Calculated properties

Within PBEsol, TaCo2Cu (P4/mmm) is found to have a mean density of states in a window of roughly ±0.2 eV centred on EF of 0.170 states/eV per atom, a ⟨vF⟩ of 4.178 10⁵ m/s, a shear modulus (VRH average) of 118.6 GPa, an E_VRH of 306.4 GPa, an elastic constant C11 of 368.1 GPa and an elastic constant C12 of 154.7 GPa. Within HISS, Ga₂Al₂As₃Sb (C2, #5) (-2% biaxial strain in the (001) plane) is found to have a calculated bandgap energy of 1.81 eV.